Computed values

LDA run on (110)-oriented AgAsO3 surface (space group C2/m), 12.2 Å thick film finished: E_vac − E_VBM = 6.58 eV
r2SCAN run on CaMg4Au2 (space group P42/mnm), neutral Mg-on-Au antisite, 28-atom supercell finished: D(E) averaged from about 0.4 eV below to about 0.4 eV above EF = 0.398 states/eV per atom
SOGGA run on Rb2Li2ZrTe4 (space group C2), neutral Li-on-Zr antisite, 36-atom supercell (remark: doubtful: the moment doesn't fit the electron count, so bands are partly filled on this k-mesh) finished: computed largest energy gap near the Fermi level = 1.172 eV, computed electronic gap between occupied and empty levels = 0.000 eV
r2SCAN run on Ni2Pt2AlSi7 (space group Fmm2) finished: density = 6.976 g/cm3, mean NN distance = 2.372 angstrom, a-axis length = 7.808 angstrom, length of lattice vector b = 7.826 angstrom, unit-cell parameter c = 11.39 angstrom, Al–neighbour distance averaged over the 10 closest atoms = 2.652 angstrom
HSE06 run on BaNiSi2 (space group P21/m) finished: computed Eg = 0.00 eV
MACE-MPA-0 (machine-learned potential) run on CoAg (space group P-3m1) finished: V/N = 14.7 A^3/atom
HSE06 run on Co3GaAl3 (space group R-3m), neutral Al-on-Ga antisite, 28-atom supercell finished: D(E) averaged from about 0.4 eV below to about 0.4 eV above EF = 0.262 states/eV per atom, spin polarization near the Fermi level = 24.82 %, net spin magnetisation per cell = 5.077 μ_B, largest atomic spin magnetic moment = 0.589 μ_B
PBEsol run on (110)-oriented MgGa5 surface (space group C2/m), 14.7 Å thick film finished: computed Eg = 0.00 eV
r2SCAN-L run on Pt2Cu4Al9 (space group R3), neutral Al monovacancy (site 5 of 5), 30-atom supercell finished: D(E) averaged from about 0.4 eV below to about 0.4 eV above EF = 0.203 states/eV per atom
HSE03 run on VSiO3 (space group C2/c), (001) surface, 5.0 Å film (remark: not the ground state) finished: E_vac − E_VBM = 5.33 eV
r2SCAN run on CoPt6Ni5 (space group P4/mmm), neutral Co monovacancy, 48-atom supercell finished: D(E) averaged from about 0.4 eV below to about 0.4 eV above EF = 0.970 states/eV per atom, spin polarization near the Fermi level = -58.28 %, largest atomic spin magnetic moment = 2.221 μ_B
HSE06 run on Mg2Ni3B (space group R-3m), neutral B interstitial, 24-atom cell finished: D(E) averaged from about 0.4 eV below to about 0.4 eV above EF = 0.270 states/eV per atom
r2SCAN+D3(BJ) run on PuBr3 (space group Cmcm), sheet, 2 layers finished: net magnetization = 1.25 μB/atom
HSE06 run on CsSnFBr2 (space group P21/m) finished: formation energy per atom = -1.76 eV/atom
r2SCAN run on AgGaTe2 (space group I-42d) (remark: doubtful: the k-mesh, or the interpolation on it, may be too coarse) finished: a-axis length = 6.399 angstrom, unit-cell parameter c = 12.02 angstrom; vs measured: a = 6.301, c = 11.96 Å (chalcopyrite, 298 K)
r2SCAN run on FePt2Ga (space group I4/mmm), neutral Ga-on-Fe antisite, 32-atom cell, μi = μi(pure element) (remark: doubtful: it includes the strain energy of another functional's geometry) finished: E_form = -0.15 eV
PBEsol run on Ga2Al2BAs5 (space group R3m), neutral interstitial As, 40-atom cell, μi = μi(pure element) (remark: doubtful) finished: E_form = 0.98 eV
PBEsol run on RbAgSiF6 (space group P312) finished: computed largest energy gap near the Fermi level = 3.271 eV, computed electronic gap between occupied and empty levels = 3.271 eV
r2SCAN run on Ga2Al8P4SbAs5 (space group C2) finished: mh* (harmonic average over directions) = 0.286 mₑ, mixing energy relative to GaAl4P2As3 and GaAl4P2Sb3 in the Imm2 structure = 9.563 meV atom⁻¹
HSE12s run on H4CoO2Br2 (space group C2/m) (remark: doubtful) finished: computed largest energy gap near the Fermi level = 5.105 eV
r2SCAN+D4 run on Sr2TeBr2 (space group P-3m1), neutral Br vacancy, 30-atom cell, from the pure elements (remark: doubtful: it includes the strain energy of another functional's geometry) finished: E_form = 4.31 eV
PBEsol run on (101)-oriented LaGa6 surface (space group P4/nbm), 7.1 Å thick film finished: surface energy per unit area = 1.05 J m⁻²
PBEsol run on Pd5S2 (space group C2/c) finished: D(E) averaged from about 0.4 eV below to about 0.4 eV above EF = 0.605 states/eV per atom, G_VRH = 31.37 GPa, Hill Young's modulus EH = 88.32 GPa, νH = 0.408, speed of sound (longitudinal, polycrystalline) = 4.568 km/s, transverse sound velocity vt of the polycrystalline aggregate = 1.804 km/s
PBEsol run on TiCo2NiSi5 (space group P3m1), neutral Ni vacancy, 36-atom cell finished: D(E) averaged from about 0.4 eV below to about 0.4 eV above EF = 0.402 states/eV per atom